{"formula": "LaPdIn2", "sg": "Cmcm", "case": "(001) surface, 14.9 Å film", "xc": "mBEEF", "density of states within about 0.2 eV of the Fermi level [states/eV per atom]": 0.567}
{"formula": "RhSn4", "sg": "P4/nbm", "case": "(101)-oriented surface, film thickness 8.5 Å", "xc": "hybrid DFT (HSE06)", "density of states within about 0.2 eV of the Fermi level [states/eV per atom]": 0.331}
{"formula": "BaMgAg", "sg": "P4/nmm", "case": "(100)-oriented surface, film thickness 11.7 Å", "xc": "r2SCAN+SOC", "remark": "doubtful", "density of states within about 0.2 eV of the Fermi level [states/eV per atom]": 0.732}
{"formula": "NbWMo2", "sg": "Immm", "case": "(100)-oriented surface, film thickness 7.9 Å", "xc": "optB88-vdW", "density of states within about 0.2 eV of the Fermi level [states/eV per atom]": 0.948}
{"formula": "Hf5AlPb2", "sg": "I4/mcm", "case": "(101)-oriented surface, film thickness 12.3 Å", "xc": "DFT (r2SCAN)", "density of states within about 0.2 eV of the Fermi level [states/eV per atom]": 0.849}
{"formula": "PdAu2", "sg": "R-3m", "xc": "SG4", "density of states within about 0.2 eV of the Fermi level [states/eV per atom]": 0.452}
{"formula": "LaRuSi2", "sg": "P21/m", "case": "(010)-oriented surface, film thickness 4.1 Å", "xc": "r2SCAN+SOC", "remark": "doubtful", "density of states within about 0.2 eV of the Fermi level [states/eV per atom]": 0.557}
{"formula": "HfTi2Si2", "sg": "P4/mbm", "case": "(101)-oriented surface, film thickness 10.5 Å", "xc": "DFT (PBEsol)", "density of states within about 0.2 eV of the Fermi level [states/eV per atom]": 0.870}